Simulation summary

monoclinic HfO2, N_{O}-Zr_{Hf} associate, charge 0, spin 1/2, on the O site with 3 Hf at a mean 2.08 Å, about C1 symmetry, nucleus: Hf with 6 O at 2.06 to 2.26 Å and 1 N at 2.11 Å, 2.11 Å from the atom with the most spin; DFT-HSE06 (remark: this charge is never the stable one; the isotropic part lacks core polarization); isotropic component of the ¹⁷⁷Hf hyperfine tensor -22.4 MHz; ¹⁷⁷Hf dipolar HFC A_dip (A∥ = A_iso + 2A_dip) 1.65 MHz